DFT results

Compound  Space group  Case  Functional  Calculated max. energy gap near EF [eV]  Calculated ε(lowest unoccupied) − ε(highest occupied) [eV]
CdHg4Zn3Te8  Cm  -  HSE06 hybrid DFT  0.634  0.634
Mg2Si2PAs3  C2  -  DD-RSH-CAM  1.908  1.908
Al₃Ga₄Sb₇  R3, #146  neutral vacant antimony site (Va(Sb)) (next to 3 Al and 1 Ga), 28-atom cell  r2SCAN meta-GGA  0.659  0.000
Ga₃In₄Sb₇  Imm2, #44  substitutional aluminum impurity at the indium site (Al(In)) (site 1 of 4), 1 in 8  HISS  0.884  0.884